{"compound": "SrMg6Al2", "space_group": "P4/mmm", "method": "r2SCAN", "bulk modulus K [GPa]": 41}
{"compound": "AgAuO3", "space_group": "Cc, no. 9", "method": "SevenNet-l3i5 (machine-learned potential)", "bulk modulus K [GPa]": 65}
{"compound": "CsVS2", "space_group": "C2/c", "method": "PET-OMat-S (machine-learned potential)", "bulk modulus K [GPa]": 16}
{"compound": "As3B4P", "space_group": "P-43m, no. 215", "method": "PBEsol", "bulk modulus K [GPa]": 149}